DFT results

Within DFT-r2SCAN, barium titanium telluride (BaTiTe3) [P63/mmc, #194] is found to have a volume per atom of 32.6 Å^3/atom.
Within DFT-PBE, Ag substituting for Zn (site 1 of 2) in Zn2HfSnO6 [R3] (12.5% Ag) is found to have a net magnetic moment of the simulation cell (spin only) of 1 μB and a maximum local spin moment of 0.357 μB.